Within ωB97M-V//ωB97X-D3(BJ), gaseous SnF2 (name: tin difluoride) is found to have a positive-ion energy change on relaxing from the neutral's geometry of -0.24 eV and an energy of the optimised anion relative to the vertically formed anion of -0.13 eV.
Within ωB97M-V//ωB97X-D3(BJ), gaseous SiF(NH3) (name: amminefluorosilicon) is found to have a positive-ion energy change on relaxing from the neutral's geometry of -0.13 eV.